RuGaO₄ (space group P2₁/c, no. 14) | r²SCAN + SOC | magnetic anisotropy energy 0.26 meV per magnetic atom
Cr₄MgCu₂S₈ (space group R3̄m, no. 166) | r²SCAN + SOC | magnetic anisotropy energy -0.021 meV per magnetic atom
Mn₂Rb₃F₇ (space group I4/mmm, no. 139) | r²SCAN + SOC | magnetic anisotropy energy 0.019 meV per magnetic atom
SnGaV₆ (space group Pm3̄, no. 200) | r²SCAN + SOC | magnetic anisotropy energy -0.011 meV per magnetic atom
RhRuV₂ (space group Amm2, no. 38) | r²SCAN + SOC | magnetic anisotropy energy 0.035 meV per magnetic atom
Pt₂Ni₃ (space group Pm, no. 6) | r²SCAN + SOC | magnetic anisotropy energy 0.16 meV per magnetic atom | magnetic anisotropy field 5.3 T
VAl₂La₃O₉ (space group C2/m, no. 12) | r²SCAN + SOC | magnetic anisotropy energy 0.0021 meV per magnetic atom
NiPd2Pt (space group P4mm) | r²SCAN + SOC | magnetic anisotropy energy 0.87 meV per magnetic atom | magnetic anisotropy field 15 T
Zn₆Pd₅Mn (space group Immm, no. 71) | r²SCAN + SOC | magnetic anisotropy energy 0.14 meV per magnetic atom
alabandite (manganous sulfide) | r²SCAN + SOC | magnetic anisotropy energy -0.15 meV per magnetic atom
Fe4Pd3Pt2 (space group C2/m) | r²SCAN + SOC | magnetic anisotropy energy 0.75 meV per magnetic atom
NiCrV₂ (space group P4/mmm, no. 123) | r²SCAN + SOC | magnetic anisotropy energy -0.0079 meV per magnetic atom